Computed values

hybrid DFT (HSE06) predicts that Cr$_{2}$SiO$_{4}$ in Fddd has a theoretical minimum vertical gap between the valence and conduction bands of 3.98 eV, a ρ of 4.16 g cm⁻³ and a decomposition energy ΔE$_{d}$ (compound minus competing phases) of 49 meV/atom.
DFT (r2SCAN) predicts that VO(OH)2 in C2/c has a maximum magnetic moment on an individual atom of 0.71 Bohr magnetons, a μ$_{0M}$ of 0.00 T and a ferromagnetic stabilization energy relative to the lowest competing magnetic order of -2 meV per magnetic atom.